| Compound | Symmetry | System | Method | Remark | Result | observed |
|---|---|---|---|---|---|---|
| monoclinic Ge₂F₂IBr | Cc, monoclinic | - | r²SCAN+rVV10 | - | electron effective mass 0.55 m₀ | - |
| In2AlGa3P6 | P1 | - | SCAN+rVV10 | doubtful | electron effective mass 0.32 m₀ | - |
| LuCu4In | F-43m | - | r²SCAN | without LO-TO splitting | highest optical phonon frequency at Γ 282 1/cm | - |
| monoclinic In₄BP₃Sb₂ | Cm, monoclinic | - | HSE | - | electron effective mass 0.26 m₀ | - |
| VIrGe | F-43m | - | LDA | - | minimum optical phonon frequency ω_min at the Γ point (imaginary modes negative) 221.9 1/cm | - |
| tetragonal ZrNb | P4/nmm, tetragonal | - | r²SCAN | - | phonon-limited in-plane resistivity ρab at 300 K 40.42 μΩ cm; ρc (phonon-limited, 300 K) 67.98 μΩ cm; electron-phonon mass enhancement parameter λ 1.432; electronic mean free path at T = 300 K 1.642 nm | Nb0.5Zr0.5 (alloy, Im-3m): resistivity 63 μΩ cm (polycrystal, 273 K, alloy wire); Nb0.5Zr0.5 (alloy, bcc, Im-3m): electron–phonon coupling constant 0.88 (by McMillan's formula) |
| Ga3AlN2As2 | R3m | on the lattice of Ga3AlN2P2 | LDA | - | DOS near EF (about ±0.2 eV) 0.122 states/eV per atom | - |
| trigonal NaInS₂ | P3̄m1, trigonal | - | WC | - | electron effective mass 0.18 m₀ | - |
| trigonal MoPt₂Au₂ | P3̄m1, trigonal | -1% uniaxial strain along [1-100] | r²SCAN | - | DOS near EF (about ±0.2 eV) 0.798 states/eV per atom; ΔE vs. the undeformed cell 0.853 meV atom⁻¹; tension-positive uniaxial stress -1.269 GPa | - |
| tetragonal Ag₂HgGeTe₄ | I4̄, tetragonal | +0.75% biaxial strain in the (001) plane | B1WC | doubtful: the gap is so narrow that the bands may be crossed or inverted | calculated smallest direct gap 0.088 eV | - |
| hexagonal Ti₄AgC₂Sb | P6̄m2, hexagonal | - | BLYP | - | DOS near EF (about ±0.2 eV) 0.652 states/eV per atom | - |
| monoclinic gadolinium tantalate | P2/c, monoclinic | +2% biaxial strain in the (001) plane | GGA-PBEsol | - | maximum spin magnetic moment on a single atom 6.869 μB; ΔE vs. the undeformed cell 7.821 meV atom⁻¹; average of the two in-plane principal stresses (tension taken as positive) 4.844 GPa | - |
| CoFe2Cu2 | P2/m | - | r²SCAN | - | formation energy per atom 0.10 eV/atom | - |
| rhombohedral LaInS₂ | R3m, rhombohedral | - | LDA | - | electron effective mass 1.73 m₀ | - |
| tetragonal Ti₂NbBi | P4/mmm, tetragonal | - | GGA-PBEsol | - | bulk modulus K 128 GPa | - |
| Au2Ge2BiSb | Pm | +0.5% uniaxial strain along [001] | r²SCAN+SOC | - | volume 23.0 Å³ per atom | - |